{"formula": "the gas-phase dissociation NbO(OMe)2 → NbO(OMe) + OCH3", "xc": "PBE0-D3(BJ)//ωB97X-D3(BJ)", "remark": "not checked against measurements", "bond dissociation energy at 0 K [eV]": 4.69}